crystal & space group & case & theory & remark & formation energy from the elements [eV atom⁻¹] \\
\hline
Co3Ni & Pmmn & - & LDA & doubtful: it includes the strain energy of another functional's geometry & 0.0 \\
monoclinic W2MoS4Te2 & Cm & - & SG4 & doubtful: it includes the strain energy of another functional's geometry & -0.6 \\
CaYAgTe3 & Cmcm & - & GGA-PBEsol & - & -1.2 \\
rhombohedral Al5P3AsSb & R3m & - & LDA & doubtful: it includes the strain energy of another functional's geometry & -0.4 \\
trigonal Ti9Zn3C2N & P-3m1 & - & LDA & doubtful: it includes the strain energy of another functional's geometry & -0.7 \\
tetragonal Nb5Mo4Al & P4/mmm & - & MACE-MPA-0 (machine-learned potential) & - & -0.1 \\
orthorhombic La5CoAu2 & Pbam & - & r2SCAN+rVV10 & - & -0.5 \\
monoclinic Al3GaS6 & Cm & - & LDA & doubtful: it includes the strain energy of another functional's geometry & -1.1 \\
kesterite-type CZGSe & - & - & r²SCAN & - & -0.4 \\
monoclinic Al8P5BiAs2 & Pm & - & SCAN & doubtful: it includes the strain energy of another functional's geometry & -0.6 \\
tetragonal NbWMo & I4mm & - & GGA-PBEsol & - & -0.1 \\
Ba2SrO3 & Immm & - & r²SCAN & - & -2.8 \\
orthorhombic ZrTi5Ge3 & Amm2 & - & AM05 & doubtful: it includes the strain energy of another functional's geometry & -0.6 \\
InGa2Sn & P4/nmm & - & GGA-PBEsol & - & 0.0 \\
Ca3Mg4 & P63/m & - & AM05 & doubtful: it includes the strain energy of another functional's geometry & 0.0 \\
monoclinic Y2Pd5PtSi & Cm & - & r²SCAN & - & -1.0 \\
orthorhombic TiIr2Al8 & Immm & - & r2SCAN+SOC & doubtful: it includes the strain energy of another functional's geometry & -0.7 \\
monoclinic W2S3Te & C2/m & 2D form, 1 ML & rev-vdW-DF2 & - & -0.6 \\
orthorhombic Cs2WOBr3Cl2 & Fmm2 & - & AM05 & doubtful: it includes the strain energy of another functional's geometry & -1.7 \\
orthorhombic CaPb3Mo2O10 & Pmm2 & - & r2SCAN+rVV10 & - & -2.0 \\
cubic NiPt3Si8 & Pm-3m & - & r²SCAN & - & -0.4 \\
rhombohedral Ta2CoRu3 & R-3m & - & PET-OMat-S (machine-learned potential) & - & -0.1 \\
Ca2Cu3O5 & Cmmm & - & SevenNet-l3i5 (machine-learned potential) & - & -1.5 \\
HfTiMo2W2O18 & I4mm & - & HSE06 & doubtful & -1.9 \\